DFT results

Ta8In (space group I4/mmm) by PET-OMat-S (machine-learned potential) → stiffness matrix element C44 85.46 GPa, ν (Hill average) 0.349, aggregate compressional wave velocity VP 3.972 km s⁻¹, vt (polycrystal) 1.912 km s⁻¹, θD from the mean sound velocity 241.1 K
LiHg2InSe2S2 (space group P-4), +2% biaxial strain in the (001) plane by DFT-PBEsol → hole effective mass (harmonic mean over directions) 0.263 mₑ, E_strained − E_unstrained 2.505 meV per atom, average in-plane normal stress (+ tensile, − compressive) 0.811 GPa